Computed values

According to TPSS, hexagonal TiMoN₂ [P-6m2, no. 187] has a density of states within about 0.2 eV of the Fermi level of 0.507 states/eV per atom.